Rb2In4IClBr4 (space group Cmmm); r²SCAN+SOC (remark: doubtful: the cell and its end members may not have kept one structure); E_mix (ref. RbIn2ClBr2 and RbIn2IBr2, both I4/mmm) 7.824 meV/atom